{"compound": "tetragonal Rh3Cr2", "space_group": "I4/mmm", "method": "r2SCAN", "electric field gradient V_zz at Cr [×10²¹ V/m²]": -1.38, "(V_xx − V_yy)/V_zz at the Cr site": 0.03, "magnitude of the Cr quadrupole coupling constant [MHz]": 5.01, "highest nuclear quadrupole resonance frequency of chromium [MHz]": 2.50}
{"compound": "monoclinic NpCrNa2O6", "space_group": "P21/c", "method": "r²SCAN+U", "magnitude of the Cr quadrupole coupling constant [MHz]": 0.774, "highest nuclear quadrupole resonance frequency of chromium [MHz]": 0.426}
{"compound": "orthorhombic SnNb4Ti", "space_group": "Cmmm", "method": "r2SCAN", "mean atomic volume [Å3/atom]": 18.4}
{"compound": "ScMg4Zn7", "space_group": "P3m1", "method": "r2SCAN", "average net Bader charge per Sc atom [e]": 1.45, "average net Bader charge per Mg atom [e]": 1.47, "average net Bader charge per Zn atom [e]": -1.05}
{"compound": "CuPdSbSe3", "space_group": "P212121", "method": "HSE06", "calculated band gap [eV]": 1.07}
{"compound": "orthorhombic TlPd4Sb2As", "space_group": "Imm2", "method": "r2SCAN", "unscreened Drude plasma frequency ħω_p [eV]": 4.79, "lowest of the three principal unscreened plasma energies [eV]": 4.21, "energy of the lowest plasmon mode [eV]": 15.13, "plasmonic quality factor −ε_1/ε_2 at 633 nm": 0.58, "solar energy absorption of an opaque layer [%]": 33, "luminous transmittance T_lum for a 10 nm thin film [%]": 28}
{"compound": "triclinic Pu3Rb2AsO12", "space_group": "P1", "method": "r2SCAN", "effective density of states for holes at T = 300 K [per cm³]": 1.2e+20, "splitting between the top valence band and the next same-spin band [eV]": 0.17, "energy separation between the spin-up and spin-down valence-band maxima [eV]": 0.54}
{"compound": "rhombohedral ordered Mg0.25Zn0.75Rh", "space_group": "R-3m", "method": "r2SCAN", "width of the hyperbolic region [eV]": 0.00, "avg. Im ε_inter for λ from 800 to 2500 nm": 18}
{"compound": "hexagonal BiNiY", "space_group": "P63mc", "method": "r2SCAN", "ΔE_f [eV/atom]": -0.66}
{"compound": "rhombohedral Be9NbTa2", "space_group": "R-3m", "method": "r2SCAN", "ΔE_f [eV/atom]": -0.27}
{"compound": "trigonal Ni2ScLaP2", "space_group": "P-3m1", "method": "r2SCAN", "avg. Im ε_inter for λ from 800 to 2500 nm": 21}
{"compound": "Cs3TlCe2S6", "space_group": "C2/m", "method": "r²SCAN+rVV10", "shortest Ce–S bond length [Å]": 2.57, "shortest Tl–S bond length [Å]": 3.10, "shortest Cs–S bond length [Å]": 3.35}
{"compound": "monoclinic Pt2Mg3Sr", "space_group": "C2/m", "method": "r2SCAN", "electronic density of states N(E_F) with SO coupling [per eV per atom]": 0.34}
{"compound": "cubic ordered InAs0.875P0.125", "space_group": "F-43m", "method": "r²SCAN+rVV10", "electric field gradient V_zz at P [×10²¹ V/m²]": 0.00}
{"compound": "tetragonal Au3AgBa2Sb4", "space_group": "P-4m2", "method": "r²SCAN+rVV10", "average QTAIM atomic volume of Ba [Å^3]": 27.1, "average QTAIM atomic volume of Ag [Å^3]": 21.7, "average QTAIM atomic volume of Au [Å^3]": 26.4, "average QTAIM atomic volume of Sb [Å^3]": 27.4}
{"compound": "tetragonal Ga3Mg5Sr2", "space_group": "P-4m2", "method": "r2SCAN", "average net Bader charge per Sr atom [e]": 1.30, "average net Bader charge per Mg atom [e]": 0.29, "average net Bader charge per Ga atom [e]": -1.35}